DFT results

With HSEsol, we obtain for CoIrPt₈ (P4/m, no. 83) (remark: doubtful) a mixing energy relative to CoPt₄ and IrPt₄ in the I4/m structure of -10.87 meV per atom.